At the PET-MAD, by heating in classical dynamics level, Zn₃Zr [P6₃/mmc, #194] (temperature: 1000) shows a temperature of its mean structure's first change of symmetry in dynamics under a universal potential of 406 K.